Calculated properties

* BeMnO2 (I-42d), in the unit cell of BeMgO2: GGA-PBEsol elastic constant C44 101.5 GPa, largest spin moment on one atom 4.338 μB, Poisson's ratio (Hill average) 0.360, longitudinal speed of sound in a polycrystal 8.026 km/s, transverse speed of sound in a polycrystal 3.750 km/s, elastic Debye temperature 602.8 K
* PtCuAl6 (P4/mmm): EAM (force field) elastic constant C44 53.52 GPa, Poisson's ratio (Hill average) 0.305
* Sc2RuAu (Fm-3m), in the unit cell of Sc2RuPd: GGA-PBEsol elastic constant C44 67.17 GPa, Poisson's ratio (Hill average) 0.404, longitudinal speed of sound in a polycrystal 4.736 km/s, transverse speed of sound in a polycrystal 1.898 km/s, elastic Debye temperature 251.5 K
* HgAsSb (P3m1): GGA-PBEsol elastic constant C44 18.02 GPa, Poisson's ratio (Hill average) 0.316, longitudinal speed of sound in a polycrystal 2.758 km/s, transverse speed of sound in a polycrystal 1.431 km/s, elastic Debye temperature 163.7 K
* CuAu-ordered InGaSb2: DFT-LDA elastic constant C44 34.34 GPa, Poisson's ratio (Hill average) 0.274, Vickers hardness (empirical estimate) 4.043 GPa, longitudinal speed of sound in a polycrystal 3.858 km/s, transverse speed of sound in a polycrystal 2.151 km/s, elastic Debye temperature 227.7 K
* NaLiPb2Cl6 (R3): MACE-MPA-0 (machine-learned potential) elastic constant C44 9.14 GPa, Poisson's ratio (Hill average) 0.316, longitudinal speed of sound in a polycrystal 2.649 km/s, transverse speed of sound in a polycrystal 1.375 km/s, elastic Debye temperature 151.3 K
* Ba3Mg2Cu2Sb4 (P-3m1): SevenNet-l3i5+D3(BJ) (machine-learned potential) elastic constant C44 20.86 GPa, Poisson's ratio (Hill average) 0.302, longitudinal speed of sound in a polycrystal 3.636 km/s, transverse speed of sound in a polycrystal 1.936 km/s, elastic Debye temperature 208.0 K
* Ta3Cr4 (I4/mmm), in the unit cell of Ta3Nb4: MACE-MPA-0 (machine-learned potential) elastic constant C44 22.54 GPa, Poisson's ratio (Hill average) -0.073, longitudinal speed of sound in a polycrystal 2.429 km/s, transverse speed of sound in a polycrystal 1.775 km/s, elastic Debye temperature 216.3 K